Simulation summary

orthorhombic Mg4La2ZnHg3 (Amm2) / optB86b-vdW / DOS within ~0.4 eV of EF 0.728 states/eV per atom
tetragonal Hf5Ni (P4/mmm), on the lattice of Hf5Pd / HSE06 / theoretical VBM–CBM gap 0.00 eV
monoclinic GeS2O8 (C2/m) / PBEsol+D3(BJ) / directionally averaged hole effective mass (harmonic mean) 3.604 m0
tetragonal Hf4NiAl (I422) / rMS-RPBEl / formation enthalpy -0.25 eV atom⁻¹
cubic MgNiCuZn (F-43m) / HSE06 / lowest ω_opt(Γ) (< 0 if imaginary) 127.2 cm^-1
tetragonal Pb2InO3F (P4/nmm) / r2SCAN (remark: without LO-TO splitting) / highest optical phonon frequency at Γ 646 cm^-1
trigonal HfAs2O6F2 (P-3m1) / HSE06+D3 / lowest ω_opt(Γ) (< 0 if imaginary) -43.40 cm^-1
Zr2Ni2Sn (Cmmm), +1.5% biaxial strain in the (010) plane / r2SCAN / lattice constant a 4.083 angstrom / lattice constant b 13.01 angstrom / c lattice constant 3.371 angstrom / D_calc 7.763 g/cm^3 / mean NN distance 2.568 angstrom / shortest Ni nearest-neighbour distance 2.457 angstrom
tetragonal LiNa2CuO2 (I4/mmm) / TASK / me* 2.74 m0
trigonal NaSnIrH6 (P3m1) / WC / V/N 10.7 Å³/atom
tetragonal Nb3Sc2Zn (P4/mmm), on the lattice of Zr3Sc2Zn / r2SCAN / lowest ω_opt(Γ) (< 0 if imaginary) 81.57 cm^-1
rhombohedral Zr3TaC2N2 (R-3m) / PET-OMat-S (machine-learned potential) (remark: without LO-TO splitting) / highest optical phonon frequency at Γ 640 cm^-1